First-principles data

Calculations on the 4H-SiC (10$\bar{1}$0) surface (H-capped slab of thickness 10.7 Å) with DFT-LDA yield a CBM depth below vacuum of 2.6 eV.
With HSE12s, we obtain for a (11$\bar{2}$0)-oriented slab of KNaGe$_2$As$_2$ (approx. thickness 8 Å, Ag instead of the outermost Na) (remark: doubtful: the cells may differ in a second way, such as a distortion that only some of them made, so their differences needn't come from the stated change) a CBM depth below vacuum of 2.7 eV.
Calculations on a (101)-oriented slab of Ra$_2$TeH$_2$ (thickness ≈ 8 Å, indices referred to the ordered cell, I substituted for the outermost H) with HSE12s yield a CBM depth below vacuum of 1.8 eV.
With HSE06 hybrid DFT, we obtain for the (010) surface of CsSnF3 (Pnma) (4.5 Å film) a CBM depth below vacuum of 0.8 eV.
Calculations on a (100)-oriented slab of BeCN$_2$ (thickness ≈ 9 Å, indices referred to the ordered cell, Ge substituted for the outermost C) with r2SCAN meta-GGA yield a CBM depth below vacuum of 4.2 eV.
With r²SCAN+rVV10, we obtain for a neutral S vacancy (next to 1 Mo and 2 Nb) in a sheet of VMoNbS6 (27-atom cell) (remark: doubtful) a CBM depth below vacuum of 6.0 eV.
With GGA-PBEsol, we obtain for the Cs$_3$BP$_2$ (110) surface (C2/c, monoclinic) (13.2 Å slab) a CBM depth below vacuum of 1.2 eV.
Calculations on a (001) film of CaTiF6 (about 8 Å thick, with Cl for the outermost F) with rev-vdW-DF2 yield a CBM depth below vacuum of 4.9 eV.